According to GGA-PBE, a substitutional Br dopant (BrS) in trigonal S (space group P3121) (1 out of 27) has a mean dopant-site bond length (CN = 2) of 2.543 Å and a ΔV/V (per-atom volumes) of 18.41 %.